DFT results

formula & space group & functional & remark & energy of mixing from LiH3O2 and LiH3S2 in the C2/m structure [meV/atom] \\
\hline
LiH3SO & C2/m, no. 12 & r2SCAN+D3(BJ) & doubtful: the cell and its end members may not have kept one structure & 77.75 \\
Li2H6SO3 & Amm2 & DFT-r2SCAN & doubtful: it includes the strain energy of another functional's geometry & 15.99 \\
Li2H6S3O & Cm & rVV10 & doubtful: the cell and its end members may not have kept one structure & 52.85 \\